| Crystal | Space group | Case | Theory | Result |
|---|---|---|---|---|
| antiperovskite Na3OCl | - | Se_Cl center, 1 in 8 | DFT (r2SCAN) | lattice constant a 4.471 Å; average distance from the dopant site to its 12 nearest neighbors 3.093 Å; per-atom volume change ΔV/V_0 0.903 % |
| TiNbN2 | I4_1/amd | - | DFT (PBEsol) | lattice constant a 4.300 Å; c-axis lattice parameter 8.594 Å; ρ 7.056 g/cm^3; mean nearest-neighbour (NN) spacing 2.117 Å; minimum interatomic distance 2.106 Å |
| c-Si | - | P_Si center, 1.85% P | DFT (r2SCAN) | lattice constant a 5.437 Å; average distance from the dopant site to its 4 nearest neighbors 2.355 Å; per-atom volume change ΔV/V_0 -0.408 % |
| WMo3N4 | P-6m2 | C_N center (next to 6 Mo), 1 in 16 | DFT (LDA) | lattice constant a 2.828 Å; c-axis lattice parameter 11.29 Å; average distance from the dopant site to its 6 nearest neighbors 2.141 Å; per-atom volume change ΔV/V_0 0.217 % |
| Ga2Al3Sb5 | Imm2 | - | DFT (r2SCAN) | lattice constant a 4.363 Å; cell length b 21.80 Å; c-axis lattice parameter 6.158 Å; ρ 4.702 g/cm^3; mean nearest-neighbour (NN) spacing 2.664 Å; mean interatomic distance between gallium and its 4 nearest neighbouring atoms 2.662 Å |
| NbMoCo2Si2 | Pmn21 | - | DFT (PBE) | lattice constant a 3.612 Å; cell length b 6.163 Å; c-axis lattice parameter 7.005 Å; ρ 7.728 g/cm^3; mean nearest-neighbour (NN) spacing 2.378 Å; mean interatomic distance between niobium and its 11 nearest neighbouring atoms 2.726 Å |
| MgZn3Te4 | Amm2 | under -0.75% of biaxial strain in the (001) plane | DFT (PBEsol) | lattice constant a 4.314 Å; cell length b 8.652 Å; c-axis lattice parameter 12.46 Å |
| WSeTe | P-6m2 | under -0.5% of biaxial strain in the (0001) plane | rev-vdW-DF2 | lattice constant a 3.398 Å; c-axis lattice parameter 13.65 Å |
| Al7As4Sb3 | R3m | Ga_Al center (site 6 of 7), 1 in 21 | DFT (PBEsol) | lattice constant a 4.163 Å; c-axis lattice parameter 71.56 Å; average distance from the dopant site to its 4 nearest neighbors 2.506 Å; per-atom volume change ΔV/V_0 -0.016 % |
| B33 ZrNi | - | Mn_Ni center, 25% Mn | DFT (PBEsol) | lattice constant a 3.281 Å; cell length b 9.619 Å; c-axis lattice parameter 4.075 Å; average distance from the dopant site to its 9 nearest neighbors 2.662 Å; per-atom volume change ΔV/V_0 -0.523 % |
| ZnHgSeTe | R3m | - | DFT (PBE) | lattice constant a 4.377 Å; c-axis lattice parameter 21.74 Å |
| YAgF4 | R-3m | Hf_Y center, 1 in 4 | DFT (PBE) | lattice constant a 3.945 Å; c-axis lattice parameter 21.08 Å; average distance from the dopant site to its 8 nearest neighbors 2.157 Å; per-atom volume change ΔV/V_0 3.503 % |
| TiO | - | (10-11) thin film, about 7 Å thick | DFT (PBEsol) | lattice constant a 4.956 Å; cell length b 10.29 Å; mean nearest-neighbour (NN) spacing 1.956 Å; thickness between the outermost atoms 6.402 Å |
| A15 Nb3Pb | Pm-3n | Sb_Pb center, 1 in 8 | DFT (r2SCAN) | lattice constant a 5.342 Å; average distance from the dopant site to its 12 nearest neighbors 2.947 Å; per-atom volume change ΔV/V_0 -0.460 % |
| FeMo2 | P-3m1 | - | DFT (PBEsol) | lattice constant a 4.347 Å; c-axis lattice parameter 2.576 Å; ρ 9.761 g/cm^3; mean nearest-neighbour (NN) spacing 2.576 Å; minimum interatomic distance 2.576 Å |
| InSc3N4 | Pmm2 | Hg substituting for Sc (site 3 of 3), under +2% of biaxial strain in the (001) plane ({10-10} on the underlying hexagonal axes), 1 in 12 | DFT (PBE) | lattice constant a 3.819 Å; cell length b 4.669 Å; c-axis lattice parameter 6.407 Å; average distance from the dopant site to its 5 nearest neighbors 2.371 Å; per-atom volume change ΔV/V_0 0.887 % |
| Ni5Te8 | P-3m1 | - | DFT (PBE) | lattice constant a 7.848 Å; c-axis lattice parameter 5.338 Å |
| BaPbZr2O6 | Pmm2 | F_O center (4-fold site), 16.7% F | DFT (PBEsol) | lattice constant a 4.180 Å; cell length b 8.333 Å; c-axis lattice parameter 4.258 Å; average distance from the dopant site to its 2 nearest neighbors 2.154 Å; per-atom volume change ΔV/V_0 1.194 % |
| WMoS2Se2 | P3m1 | - | PBE+D3(BJ) | lattice constant a 3.212 Å; c-axis lattice parameter 24.83 Å |
| TiGeO4 | Cmmm | - | DFT (PBEsol) | lattice constant a 6.405 Å; cell length b 6.431 Å; c-axis lattice parameter 2.893 Å; ρ 5.142 g/cm^3; mean nearest-neighbour (NN) spacing 1.913 Å; minimum interatomic distance 1.898 Å |
| MnFeNi2 | Pmmm | Ti_Mn center, 1 in 8 | DFT (PBEsol) | lattice constant a 2.484 Å; cell length b 3.548 Å; c-axis lattice parameter 4.948 Å; average distance from the dopant site to its 12 nearest neighbors 2.523 Å; per-atom volume change ΔV/V_0 0.655 % |
| Cu2InAlO4 | P-3m1 | Cd_Cu center, 1 in 8 | DFT (PBEsol) | lattice constant a 3.072 Å; c-axis lattice parameter 11.70 Å; average distance from the dopant site to its 2 nearest neighbors 2.105 Å; per-atom volume change ΔV/V_0 1.940 % |
| SnGeSi | C2/m | - | DFT (PBEsol) | lattice constant a 13.70 Å; cell length b 4.172 Å; c-axis lattice parameter 5.886 Å; ρ 4.788 g/cm^3; mean nearest-neighbour (NN) spacing 2.447 Å; β (conventional cell) 115.2 deg |
| Ti4MoAl3 | Cm | under -3% of biaxial strain in the (100) plane (on the ordered crystal's own axes) | DFT (PBEsol) | lattice constant a 10.33 Å; cell length b 8.850 Å; c-axis lattice parameter 2.724 Å |